DFT results

With r²SCAN+rVV10//rev-vdW-DF2, we obtain for CHOH on Mo(111) (remark: the same calculation in rev-vdW-DF2 missed its lab check) a formation energy (against CH4(g), H2O(g) and H2(g)) of 1.13 eV.
With optB88-vdW//rev-vdW-DF2, we obtain for CCHC adsorbed on CN-precovered Rh(111) with 2.0 CN per nm² (surface cell area 1.01 nm²) (remark: the same calculation in rev-vdW-DF2 missed its lab check on clean surfaces) a formation energy (against CH4(g) and H2(g)) of 4.07 eV and a change in adsorption energy from the clean surface (positive if weaker) of 0.06 eV.